{"formula": "ScTe3Y", "sg": "#43", "xc": "r²SCAN+rVV10", "density ρ [g/cc]": 5.34, "E_hull (compound itself excluded from the hull) [meV per atom]": 8, "cohesive energy (E_coh) [eV per atom]": 4.77}